Computed values

Formula & Space group & Method & Electrons' onset of fast impact ionisation by G0W0 [eV] & Computed band gap by G0W0, as the ionisation rates use it [eV] & Holes' onset of fast impact ionisation by G0W0 [eV] & Lifetime of electrons 15 eV above the conduction bottom by G0W0 [fs] \\
\hline
barium magnesium sulfide (BaMg2S3) & No. 71 & G₀W₀@r2SCAN & 8.87 & 3.79 & 10.8 & 0.74 \\